DFT results

compound	space group	theory	result
LiMgGaAlPbBi	Pm	DFT (r2SCAN)	mean atomic volume 24.1 Å^3/atom
Bi1 Ga1 O3	Pmc2₁, No. 26	hybrid DFT (HSE06)	calculated E_g^dir 3.49 eV
NbCo7P24	R-3	DFT (r2SCAN)	calculated band gap 0.00 eV
pseudowollastonite-type BaGeO₃	C2/c, No. 15	hybrid DFT (HSE06)	mean atomic volume 18.3 Å^3/atom